Computed values

Compound & Case & Theory & Remark & Result \\
\hline
gallium-doped HfO$_2$ in the polar Pca2_1 phase, Ga on 18.8% of cation sites with compensating V_O on 4.69% of O sites & stress-free, one quasi-random Hf26Ga6O61 cell, lowest unconstrained path found for polarization reversal in 32 formula units & LDA & not checked against measurements & polarization switching barrier 68.3 meV per formula unit \\
polar orthorhombic HfO$_2$ doped with 25% Zr (cation-site basis), dopant-ordered by filling adjacent cation planes perpendicular to the Pca2_1 c axis in turn & stress-free, Hf24Zr8O64 cell, uniform polarization reversal with oxygen crossing the cation planes, through Pbcm & LDA & not checked against measurements & polarization switching barrier 157.4 meV per formula unit; total energy change on polarization reversal with the dopant configuration frozen 0.0 meV per formula unit; half the switched polarization along c 67.1 μC cm⁻² \\
wurtzite GaN with Lu on 16.7% of the cation sites & stress-free, one quasi-random Ga40Lu8N48 cell, lowest unconstrained path found for polarization reversal in 48 formula units & r²SCAN+rVV10 & not checked against measurements & polarization switching barrier 99.6 meV per formula unit \\
magnesium-doped HfO$_2$ in the polar Pca2_1 phase, Mg on 3.12% of cation sites with compensating V_O on 1.56% of O sites & (001) film at -3% biaxial strain, one quasi-random Hf31MgO63 cell, lowest unconstrained path found for polarization reversal in 32 formula units & HSE06 on r²SCAN+rVV10 geometries & not checked against measurements; the path passes a structure below both polar states & polarization switching barrier 29.1 meV per formula unit \\
lutetium-doped ZrO$_2$ in the polar Pca2_1 phase, Lu on 6.25% of cation sites with compensating V_O on 1.56% of O sites & stress-free, one quasi-random Zr30Lu2O63 cell, uniform polarization reversal with the polar and spacer layers swapping roles & r²SCAN+rVV10 & not checked against measurements & polarization switching barrier 33.9 meV per formula unit; total energy change on polarization reversal with the dopant configuration frozen 13.8 meV per formula unit; half the switched polarization along c 48.4 μC cm⁻² \\
polar Pca2₁ phase of Hf$_{0.5}$Zr$_{0.5}$O$_2$ with 12.5 cat.% In and 12.5 cat.% Ta & stress-free, one quasi-random Hf12Zr12In4Ta4O64 cell, uniform polarization reversal with oxygen crossing the cation planes, through Pbcm & r²SCAN+rVV10 & not checked against measurements & polarization switching barrier 139.8 meV per formula unit; total energy change on polarization reversal with the dopant configuration frozen 1.4 meV per formula unit; half the switched polarization along c 68.0 μC cm⁻² \\
Si-doped, O-deficient polar orthorhombic Pca2_1 HfO$_2$ with Si on 3.12% of cation sites and uncompensated vacancies on 1.56% of O sites & stress-free, one quasi-random Hf31SiO63 cell, uniform polarization reversal through the tetragonal structure & LDA & not checked against measurements & polarization switching barrier 57.7 meV per formula unit; total energy change on polarization reversal with the dopant configuration frozen 14.5 meV per formula unit; half the switched polarization along c 53.6 μC cm⁻² \\
o-HfO$_2$:Zr (Pca2₁, 50% of cations) with the dopants filling successive neighbouring cation planes stacked along [010] & stress-free, Hf16Zr16O64 cell, lowest unconstrained path found for polarization reversal in 32 formula units & PBEsol & not checked against measurements & polarization switching barrier 58.1 meV per formula unit \\
w-GaN:Sc with Sc at 8.33% of cation sites & stress-free, one quasi-random Ga44Sc4N48 cell, uniform polarization reversal through the layered hexagonal structure & r2SCAN & not checked against measurements & polarization switching barrier 418.1 meV per formula unit; total energy change on polarization reversal with the dopant configuration frozen 0.0 meV per formula unit \\
wurtzite-structure AlN containing 12.5 at.% magnesium and 12.5 at.% zirconium relative to total cations & stress-free, one quasi-random Al36Mg6Zr6N48 cell, uniform polarization reversal through the layered hexagonal structure & PBEsol & not checked against measurements & polarization switching barrier 91.6 meV per formula unit; total energy change on polarization reversal with the dopant configuration frozen -6.3 meV per formula unit; half the switched polarization along c 116.1 μC cm⁻² \\
ytterbium-doped ZrO$_2$ in the polar Pca2_1 phase, Yb on 6.25% of cation sites with compensating V_O on 1.56% of O sites & stress-free, one quasi-random Zr30Yb2O63 cell, uniform polarization reversal with the polar and spacer layers swapping roles & r2SCAN & not checked against measurements & polarization switching barrier 32.9 meV per formula unit; total energy change on polarization reversal with the dopant configuration frozen 13.9 meV per formula unit; half the switched polarization along c 46.3 μC cm⁻² \\
wurtzite-structure AlN containing 25 at.% calcium and 12.5 at.% tantalum relative to total cations & stress-free, one quasi-random Al30Ca12Ta6N48 cell, uniform polarization reversal through the layered hexagonal structure & r²SCAN+rVV10 & not checked against measurements & polarization switching barrier 163.9 meV per formula unit; total energy change on polarization reversal with the dopant configuration frozen 20.7 meV per formula unit; half the switched polarization along c 115.0 μC cm⁻² \\
wurtzite GaN with Be on 4.17% of the cation sites and O on 4.17% of the anion sites & stress-free, one quasi-random Ga46Be2N46O2 cell, uniform polarization reversal through the layered hexagonal structure & HSE06 on r²SCAN+rVV10 geometries & not checked against measurements & polarization switching barrier 465.6 meV per formula unit \\
wurtzite Al0.67Sc0.33N with Gd on 4.17% of the cation sites & stress-free, one quasi-random Al30Sc16Gd2N48 cell, uniform polarization reversal through the layered hexagonal structure & LDA & not checked against measurements & polarization switching barrier 59.9 meV per formula unit; total energy change on polarization reversal with the dopant configuration frozen 3.1 meV per formula unit \\
polar orthorhombic (Pca21) ZrO2 with Ti on 6.25% of the cation sites & (001) film at -1% biaxial strain, one quasi-random Zr30Ti2O64 cell, uniform polarization reversal with oxygen crossing the cation planes, through Pbcm & r²SCAN+rVV10 & not checked against measurements & polarization switching barrier 113.6 meV per formula unit; total energy change on polarization reversal with the dopant configuration frozen 0.1 meV per formula unit; half the switched polarization along c 66.1 μC cm⁻² \\
hexagonal wurtzite GaN having Mg on 6.25% of its cation sites and compensating vacancies on 2.08% of its N sites & stress-free, one quasi-random Ga45Mg3N47 cell, uniform polarization reversal through the layered hexagonal structure & r2SCAN & not checked against measurements & polarization switching barrier 427.5 meV per formula unit; total energy change on polarization reversal with the dopant configuration frozen -1.9 meV per formula unit \\
polar o-Hf$_{0.5}$Zr$_{0.5}$O$_2$ with 6.25% of the cations replaced by Si & (001) film at -2% biaxial strain, one quasi-random Hf15Zr15Si2O64 cell, uniform polarization reversal through the tetragonal structure & HSE06 on r²SCAN+rVV10 geometries & not checked against measurements & polarization switching barrier 36.8 meV per formula unit \\
Si-doped, O-deficient polar orthorhombic Pca2_1 ZrO$_2$ with Si on 3.12% of cation sites and uncompensated vacancies on 1.56% of O sites & stress-free, one quasi-random Zr31SiO63 cell, uniform polarization reversal with the polar and spacer layers swapping roles & r2SCAN & not checked against measurements & polarization switching barrier 33.8 meV per formula unit; total energy change on polarization reversal with the dopant configuration frozen 26.1 meV per formula unit; half the switched polarization along c 46.1 μC cm⁻² \\
wurtzite GaN carrying Zn on the cation sublattice at 2.08% site occupancy and O on the anion sublattice at 2.08% site occupancy & stress-free, one quasi-random Ga47ZnN47O cell, uniform polarization reversal through the layered hexagonal structure & r²SCAN+rVV10 & not checked against measurements & polarization switching barrier 476.6 meV per formula unit; total energy change on polarization reversal with the dopant configuration frozen 0.0 meV per formula unit \\
Hf$_{0.5}$Zr$_{0.5}$O$_2$ (polar orthorhombic, Pca2_1) co-doped with Gd on 3.12% and Ga on 3.12% of cation sites, with charge-compensating vacancies on 1.56% of the O sublattice & stress-free, one quasi-random Hf15Zr15GdGaO63 cell, uniform polarization reversal with oxygen crossing the cation planes, through Pbcm & r²SCAN+rVV10 & not checked against measurements & polarization switching barrier 134.3 meV per formula unit; total energy change on polarization reversal with the dopant configuration frozen 6.6 meV per formula unit; half the switched polarization along c 68.0 μC cm⁻² \\
polar orthorhombic ZrO$_2$ (space group Pca2_1) with 6.25% of the cations replaced by Gd and 3.12% of the anions replaced by F & stress-free, one quasi-random Zr30Gd2O62F2 cell, lowest unconstrained path found for polarization reversal in 32 formula units & LDA & not checked against measurements & polarization switching barrier 29.6 meV per formula unit \\
calcium-doped ZrO$_2$ in the polar Pca2_1 phase, Ca on 3.12% of cation sites with compensating V_O on 1.56% of O sites & (111) film at 0% biaxial strain, one quasi-random Zr31CaO63 cell, uniform polarization reversal with oxygen crossing the cation planes, through Pbcm & r2SCAN & not checked against measurements & polarization switching barrier 144.0 meV per formula unit; total energy change on polarization reversal with the dopant configuration frozen 0.0 meV per formula unit; half the switched polarization along c 66.6 μC cm⁻² \\
wurtzite GaN with La on 8.33% of the cation sites & (0001) film at +3% biaxial strain, one quasi-random Ga44La4N48 cell, uniform polarization reversal through the layered hexagonal structure & r²SCAN+rVV10 & not checked against measurements & polarization switching barrier 392.1 meV per formula unit; total energy change on polarization reversal with the dopant configuration frozen 1.4 meV per formula unit; half the switched polarization along c 115.3 μC cm⁻² \\
polar Pca2₁ phase of HfO$_2$ with 3.12 cat.% Sc and 3.12 cat.% Ta & stress-free, one quasi-random Hf30ScTaO64 cell, uniform polarization reversal with oxygen crossing the cation planes, through Pbcm & PBEsol & not checked against measurements & polarization switching barrier 168.4 meV per formula unit; total energy change on polarization reversal with the dopant configuration frozen -0.1 meV per formula unit; half the switched polarization along c 67.9 μC cm⁻² \\